Calculations on Mg on Hf's site next to S on O's site in monoclinic HfO2 in P21/c (charge +1, spin 1/2, on the O site with 3 Hf at a mean 2.08 Å, about C1 symmetry, nucleus: O with 1 S at 1.61 Å, 2 Hf at 2.15 to 2.31 Å and 1 Mg at 2.47 Å, 1.61 Å from the atom with the most spin) with r²SCAN on HSE06 geometries (remark: this charge is never the stable one) yield an oxygen-17 quadrupole coupling constant (QCC) of -8.84 MHz and a Voronoi spin population of the atom of 0.113 electrons.

With r²SCAN on HSE06 geometries, we obtain for substitutional Zn on the Al site adjacent to substitutional C on the O site in sapphire (Al₂O₃) (charge +2, spin 1/2, about C1 symmetry, nucleus: O with 3 Al at 1.79 to 1.91 Å, 2.59 Å from the atom with the most spin) an oxygen-17 quadrupole coupling constant (QCC) of 2.47 MHz and a Voronoi spin population of the atom of 0.045 electrons.

Calculations on substitutional N on the O site adjacent to substitutional Cl on the O site in monoclinic ZrO₂ in P2₁/c, No. 14 (charge -1, spin 1/2, on the O site with 4 Zr at a mean 2.21 Å and the O site with 3 Zr at a mean 2.09 Å, about C1 symmetry, nucleus: O with 4 Zr at 2.10 to 2.31 Å, 2.1 Å from the atom with the most spin) with r²SCAN on HSE06 geometries yield an oxygen-17 quadrupole coupling constant (QCC) of -0.38 MHz and a Voronoi spin population of the atom of 0.068 electrons.